hybrid DFT (HSE06) predicts that orthorhombic Cu2GeS2Te (Imm2) has a calculated min. direct gap of 1.27 eV, a ρ of 5.10 g/cm3 and an energy above the lowest-energy combination of other phases of 7 meV/atom.
hybrid DFT (HSE06) gives ZnGa3ON3 (P1) a calculated min. direct gap of 2.61 eV.
hybrid DFT (HSE06) gives tetragonal Ca2TiO4 (calcium titanium oxide) (P4122) a calculated min. direct gap of 4.95 eV, a ρ of 3.38 g/cm3 and an energy above the lowest-energy combination of other phases of 69 meV/atom.
hybrid DFT (HSE06) gives 2H delafossite AgAlO2 a calculated min. direct gap of 4.08 eV.
hybrid DFT (HSE06) gives orthorhombic Mg3ZnS4 (magnesium zinc sulfide) (Pmn21) a calculated min. direct gap of 4.31 eV.
PBE0 predicts that Ca12RuV7O32 (P1) has a calculated min. direct gap of 3.05 eV, a ρ of 3.52 g/cm3 and an energy above the lowest-energy combination of other phases of 22 meV/atom.
hybrid DFT (HSE06) predicts that monoclinic Ba2Se4Si (P21/m) has a calculated min. direct gap of 3.30 eV.
hybrid DFT (HSE06) gives K6MgO4 (P63mc) a calculated min. direct gap of 3.22 eV.